N2TiZn (I-42d, no. 122) by r²SCAN => electron effective mass m* 0.75 m_e
Ba2O6PbW (R-3, no. 148) by r²SCAN => electron effective mass m* 0.72 m_e